First-principles data

Crystal	Space group	Method	Result	experiment
In₂Mo₃O₁₂	#167	r2SCAN+rVV10	splitting between the lowest and next conduction bands at the conduction band minimum 0.05 eV; minimum splitting between the top two valence bands near the VBM 0.00 eV; mh* along the lightest direction 6.85 m0; hole effective mass in the heaviest direction 9.45 m0; absolute VBM offset between spin channels 0.00 eV; splitting between the top two valence bands at the VBM 0.07 eV	-
Ti₄GaGe₃Sb₃Te(001) surface	#129	RPBE	Cl adsorption energy (RPBE) -0.46 eV	-
AcMo₆S₈	#148	r2SCAN	K0 85 GPa	-
TiSi₂O₆	#9	r2SCAN	ΔHf -3.06 eV/atom	-
Ba2BiInS5	Pnma	HSE06	calculated E_gap 2.95 eV	Ba2BiInS5 (Cmc21): band gap = 1.55 eV
FeTi₃O₇	#2	r2SCAN	highest magnetic moment on any atom 3.44 Bohr magnetons; saturation magnetic polarisation Js 0.00 T; energetic preference for ferromagnetism over the lowest-lying alternative ordering -5 meV per magnetic atom	-
MgSn₂O₅	#63	HSE06	calculated minimum direct energy gap 3.83 eV; density 5.49 g/cm3; energy relative to competing phases 46 meV per atom	-
TeS2	P-3m1	rev-vdW-DF2	sliding barrier ΔE_slide 2.64 meV Å⁻²; barrier height for layer gliding (at the higher-barrier gap where there are two) 2.64 meV Å⁻²	-
BeAl2SnAs4	Pmn21	r2SCAN+rVV10	modulus of elasticity in shear 45 GPa; modulus of elasticity 111 GPa	-
TiWCo₆	#123	r2SCAN	calculated E_gap 0.00 eV	-
ScWN3	C2/c	a learned potential, on a structure that the potential relaxed and DFT didn't	MLIP-relaxed volume (no DFT relaxation) 12.90 Å³ per atom; MLIP formation energy (MLIP-relaxed structure, no DFT relaxation) -0.903 eV/atom; machine-learned force field energy above the hull of competing phases (MLFF-optimised geometry, not optimised by DFT) 139 meV per atom	-
Th₃PaC₄(101) surface	#12	r2SCAN+rVV10	surface energy σ 1.18 J m⁻²	-
KLaSiO₄	#62	r2SCAN	cell volume per atom 13.9 Å³ per atom	-
Mg₂ReN₃	#12	r2SCAN	modulus of elasticity in shear 145 GPa; modulus of elasticity 351 GPa	-
Cs2HfI4Cl2	I4/mmm	r2SCAN+rVV10	net magnetization 0.00 μB/atom	-
Co2ReO4(OH)3	P-3	r2SCAN+U+rVV10	K0 26 GPa	-